DFT results

binary-encounter-Bethe (BEB) theory on Hartree-Fock orbitals with an ωB97M-V threshold run on gaseous Bi(OH), name: hydroxobismuth (remark: not checked against measurements) finished: total cross section for ionization by electron impact at 8 eV = 0.0269 Å², total cross section for ionization by electron impact at 10 eV = 0.629 Å², total cross section for ionization by electron impact at 12 eV = 1.26 Å², total cross section for ionization by electron impact at 15 eV = 2.25 Å², total cross section for ionization by electron impact at 20 eV = 3.67 Å², total cross section for ionization by electron impact at 30 eV = 5.42 Å²
binary-encounter-Bethe (BEB) theory on Hartree-Fock orbitals with an ωB97M-V threshold run on gaseous SrH2, name: strontium dihydride (remark: not checked against measurements) finished: total cross section for ionization by electron impact at 8 eV = 0.0919 Å², total cross section for ionization by electron impact at 10 eV = 1.30 Å², total cross section for ionization by electron impact at 12 eV = 2.66 Å², total cross section for ionization by electron impact at 15 eV = 4.20 Å², total cross section for ionization by electron impact at 20 eV = 5.71 Å², total cross section for ionization by electron impact at 30 eV = 6.78 Å²
binary-encounter-Bethe (BEB) theory on Hartree-Fock orbitals with an ωB97M-V threshold run on gaseous Ru(CO)3(OH2), name: aquatricarbonylruthenium (remark: not checked against measurements; Hartree-Fock's electronic state may differ from DFT's) finished: total cross section for ionization by electron impact at 8 eV = 0.148 Å², total cross section for ionization by electron impact at 10 eV = 0.888 Å², total cross section for ionization by electron impact at 12 eV = 1.82 Å², total cross section for ionization by electron impact at 15 eV = 3.09 Å², total cross section for ionization by electron impact at 20 eV = 5.54 Å², total cross section for ionization by electron impact at 30 eV = 10.3 Å²
binary-encounter-Bethe (BEB) theory on Hartree-Fock orbitals with an ωB97M-V threshold run on gaseous GaMe(O2CH), name: (formato)(methyl)gallium (remark: not checked against measurements) finished: total cross section for ionization by electron impact at 8 eV = 0.0155 Å², total cross section for ionization by electron impact at 10 eV = 0.282 Å², total cross section for ionization by electron impact at 12 eV = 0.556 Å², total cross section for ionization by electron impact at 15 eV = 1.23 Å², total cross section for ionization by electron impact at 20 eV = 3.14 Å², total cross section for ionization by electron impact at 30 eV = 6.22 Å²